First-principles data

When the (100) facet of Ni3Si (trinickel silicide) (I4/mmm, no. 139) (8.7 Å thick film) is calculated with HSE06 (remark: doubtful: it includes the strain energy of another functional's geometry), the surface energy is 2.19 J/m2.
When the (110) facet of VRh3Ga2 (P4/mmm, no. 123) (4.0 Å thick film) is calculated with r2SCAN+SOC (remark: doubtful: it includes the strain energy of another functional's geometry), the surface energy is 1.98 J/m2.
We ran HSE06 on the (110) facet of Zr3ZnO (Cmcm, no. 63) (12.9 Å thick film) (remark: doubtful: it includes the strain energy of another functional's geometry) and found that its surface energy is 1.94 J/m2.
We ran PBEsol on the (11-20) surface of Bi2Sb2Te3 (R-3m) (6.6 Å film) and found that its surface energy is 0.42 J/m2.
When the (001) facet of FePdNi3 (P-1, no. 2) (10.7 Å thick film) is calculated with r²SCAN, the surface energy is 2.76 J/m2.
We ran r²SCAN on the (11-20) facet of Zr6AlN (R-3, no. 148) (4.2 Å thick film) and found that its surface energy is 1.85 J/m2.
When the (11-20) facet of CoCu2Al (R3m, no. 160) (7.8 Å thick film) is calculated with PET-OMat-S (machine-learned potential), the surface energy is 1.54 J/m2.
We ran r²SCAN on the (010) facet of YB2C (Pbam, no. 55) (10.2 Å thick film) and found that its surface energy is 2.69 J/m2.
We ran SevenNet-0 (machine-learned potential) on the (010) facet of CsPdTe (C2/m, no. 12) (4.6 Å thick film) and found that its surface energy is 0.42 J/m2.
When the (100) surface of Ba2ThAg2Se5 (C2/m) (12.7 Å film) is calculated with PET-MAD-S 1.6 (machine-learned potential), the surface energy is 0.48 J/m2.
When the (100) surface of MgTe (P42/mnm) (3.9 Å film) is calculated with HSEsol (remark: doubtful: it includes the strain energy of another functional's geometry), the surface energy is 0.27 J/m2.
When the (100) facet of Y3Ni (Pnma, no. 62) (10.2 Å thick film) is calculated with PBEsol, the surface energy is 1.25 J/m2.
We ran LDA on the (001) facet of ordered Zr0.5Ti0.5N (I41/amd, no. 141) (6.6 Å thick film) (remark: doubtful: it includes the strain energy of another functional's geometry) and found that its surface energy is 1.74 J/m2.
When the (110) facet of Co2NiCu2 (I4mm, no. 107) (3.5 Å thick film) is calculated with r²SCAN (remark: doubtful: it includes the strain energy of another functional's geometry), the surface energy is 2.11 J/m2.
When the (001) surface of LaTaO4 (I41/a) (5.7 Å film) is calculated with PET-OMAD-S (machine-learned potential), the surface energy is 0.36 J/m2.
We ran r²SCAN on the (001) facet of Sc2MoO6 (P42/mnm, no. 136) (4.6 Å thick film) and found that its surface energy is 1.70 J/m2.
We ran GAM on the (110) surface of K2MnHgCl6 (P-1) (14.4 Å film) (remark: not the ground state; doubtful: it includes the strain energy of another functional's geometry) and found that its surface energy is -0.01 J/m2.
When the (001) facet of rock-salt strontium polonide (13.5 Å thick film) is calculated with r²SCAN, the surface energy is 0.31 J/m2.
When the (110) facet of OsRuP4 (P2/m, no. 10) (12.6 Å thick film) is calculated with vdW-DF-cx (remark: doubtful: it includes the strain energy of another functional's geometry), the surface energy is 2.01 J/m2.
We ran HSE06 on the (110) surface of Ga3As2Sb (Cmc21) (12.1 Å film) and found that its surface energy is 0.50 J/m2.
We ran HSE06 on the (110) surface of LaPd2GeSb (P4/nmm) (8.9 Å film) (remark: doubtful: it includes the strain energy of another functional's geometry) and found that its surface energy is 1.09 J/m2.
When the (001) facet of VW (Imma, no. 74) (4.3 Å thick film) is calculated with PET-OMAD-S (machine-learned potential), the surface energy is 3.05 J/m2.
We ran r2SCAN+SOC on the (100) surface of Cu8Ge (I4/mmm) (11.4 Å film) (remark: doubtful: it includes the strain energy of another functional's geometry) and found that its surface energy is 1.62 J/m2.
We ran HSE06 on the (11-20) facet of Cd4SnS4Se (R3m, no. 160) (5.8 Å thick film) (remark: doubtful: it includes the strain energy of another functional's geometry) and found that its surface energy is 0.57 J/m2.